Simulation summary

V4GaC2S (space group P-6m2) by r2SCAN meta-GGA -> permittivity at 633 nm (ε1) 5.3, permittivity at 633 nm (ε2) 17
PdAlO2 (space group R-3m) by r2SCAN meta-GGA -> permittivity at 633 nm (ε1) 1.3, permittivity at 633 nm (ε2) 3.3
rhombohedral La8P3NTe4 (space group R-3m, no. 166) by r2SCAN+rVV10 -> permittivity at 633 nm (ε1) 6.7, permittivity at 633 nm (ε2) 2.3
SrAs2P (space group C2/m) by r2SCAN meta-GGA -> permittivity at 633 nm (ε1) 15, permittivity at 633 nm (ε2) 6.1